Simulation summary

alpha-quartz SiO2, H_i-Sn_Si associate, charge 0, spin 1/2, about C1 symmetry, nucleus: O with 1 Si at 1.59 Å and 1 Sn at 1.94 Å, 1.94 Å from the atom with the most spin by HSE06 => ¹⁷O A-tensor eigenvalue of smallest magnitude -76.6 MHz, principal component of A(¹⁷O) with the second-largest magnitude -76.8 MHz, ¹⁷O principal hyperfine coupling constant (largest in magnitude) -132 MHz, core-polarisation term of the isotropic ¹⁷O HFCC 13.5 MHz
m-HfO2, O_i-O_i associate, charge +1, spin 1/2, about C1 symmetry, nucleus: O with 1 O at 1.46 Å and 3 Hf at 2.11 to 2.37 Å, part of the defect, 3.79 Å from the atom with the most spin by HSE06 => ¹⁷O A-tensor eigenvalue of smallest magnitude 0.42 MHz, principal component of A(¹⁷O) with the second-largest magnitude 0.76 MHz, ¹⁷O principal hyperfine coupling constant (largest in magnitude) 1.06 MHz, core-polarisation term of the isotropic ¹⁷O HFCC -0.12 MHz